Computed values

monoclinic GaAl<sub>2</sub>N<sub>3</sub> in #8, C-on-N substitution, Wyck. 2a, frac. coords. 0.85 0 0.82, most defect-favoring growth limit by r²SCAN with HSE06 band edges → ΔH<sub>f</sub> (E<sub>F</sub> = E<sub>VBM</sub> + E<sub>g</sub>/2) 2.20 eV
GeAsSe in Pnna, Cl on Se's site, in the growth that favours it most by r²SCAN+rVV10 with HSE06 band edges → ΔH<sub>f</sub> (E<sub>F</sub> = E<sub>VBM</sub> + E<sub>g</sub>/2) 1.00 eV
orthorhombic ordered Sb<sub>2</sub>Se<sub>1.5</sub>S<sub>1.5</sub> in #26, Se antisite on the Sb site, Wyckoff position 2b at (0.5, 0.21, 0.62), most favourable chemical potential limit for the defect by r²SCAN+rVV10 with HSE06 band edges → ΔH<sub>f</sub> (E<sub>F</sub> = E<sub>VBM</sub> + E<sub>g</sub>/2) 0.87 eV
Sr6Pd5O15 in C2, interstitial H, in equilibrium with the phases into which the crystal would decompose by r²SCAN with HSE06 band edges → ΔH<sub>f</sub> (E<sub>F</sub> = E<sub>VBM</sub> + E<sub>g</sub>/2) 0.50 eV